DFT results

compound & space group & theory & energy of the FM state above the lowest magnetic order (collinear or noncollinear) [meV per magnetic atom] \\
\hline
EuGeZn & P6₃/mmc & r2SCAN+rVV10 & 0.0 \\
MgFeCrO4 & Imma & r2SCAN+U & 38 \\
NiVTe2 & Pmna & r2SCAN+rVV10 & 48 \\
Zr2Fe3Al & P63/mmc & r2SCAN & 15 \\